First-principles data

formula  symmetry  case  method  remark  result
TaMoN2  P3m1  neutral H interstitial, 32-atom cell  RPBE  -  N(E) within ~0.4 eV of EF 0.374 states/eV per atom
Ta2WMoS8  Pmm2  -  PBE+D3(BJ)  -  N(E) within ~0.4 eV of EF 0.330 states/eV per atom
cubic Laves phase ZrV2  -  point defect Ti_{Zr}, x_Ti = 25%  DFT (PBEsol)  -  N(E) within ~0.4 eV of EF 1.678 states/eV per atom
SnSi2Ge3  P3m1  In substituting for Sn, 1 in 4  DFT (PBE)  -  N(E) within ~0.4 eV of EF 0.096 states/eV per atom
HfZrC2  R-3m  point defect N_{C}, 1 out of 14  DFT (PBEsol)  -  N(E) within ~0.4 eV of EF 0.147 states/eV per atom
LaCrGe3  P63/mmc  Mn substituting for Cr, 25% Mn  DFT (PBE)  -  N(E) within ~0.4 eV of EF 0.440 states/eV per atom; electron spin polarization in an energy window around EF -11.35 %; total magnetic moment per cell 4.615 μB; maximum site-projected spin moment 1.423 μB
Li3Sc  Pm-3m  -  DFT (PBE)  -  N(E) within ~0.4 eV of EF 1.257 states/eV per atom; GH 5.72 GPa; Hill Young's modulus EH 15.79 GPa; polycrystalline Poisson's ratio ν (Hill average) 0.380
Li2PbIn  P4/mmm  -  DFT (PBE)  -  N(E) within ~0.4 eV of EF 0.335 states/eV per atom
TiPdGe  P-62m  -  DFT (PBEsol)  -  N(E) within ~0.4 eV of EF 0.625 states/eV per atom
Ti2SiGe  P2/m  -  r2SCAN meta-GGA  -  N(E) within ~0.4 eV of EF 0.566 states/eV per atom
C15 NbCo2  -  neutral point defect Nb_{Co}, calculated in a cell of 24 atoms  DFT (PBEsol)  -  N(E) within ~0.4 eV of EF 1.438 states/eV per atom; maximum site-projected spin moment 0.005 μB
HfTaNbC3  P3m1  neutral point defect V_{Nb}, calculated in a cell of 24 atoms  DFT-LDA  -  N(E) within ~0.4 eV of EF 0.267 states/eV per atom
SrBaIrO4  I4mm  -  DFT (PBE)  doubtful  N(E) within ~0.4 eV of EF 0.421 states/eV per atom; electron spin polarization in an energy window around EF -12.87 %; maximum site-projected spin moment 0.213 μB
ZrTa4C5  C2/m  neutral C vacancy (next to 5 Ta and 1 Zr), 30-atom cell  r2SCAN meta-GGA  -  N(E) within ~0.4 eV of EF 0.296 states/eV per atom
Mo4FeCoB4  P4/m  point defect Ga_{B}, x_Ga = 25%  DFT (PBEsol)  -  N(E) within ~0.4 eV of EF 0.704 states/eV per atom; electron spin polarization in an energy window around EF -13.50 %; total magnetic moment per cell 2.142 μB; maximum site-projected spin moment 1.917 μB
KLaTa2O6  Cmmm  point defect N_{O} (site 1 of 3), 1 out of 18  DFT (PBEsol)  -  N(E) within ~0.4 eV of EF 0.265 states/eV per atom